Calculated properties

Compound  Case  Method  Total energy with respect to the P63mc structure (form 1) [meV atom⁻¹]
4H-ZnS  initial space group P63mc, form 2  PET-OMAD-S (machine-learned potential)  0.79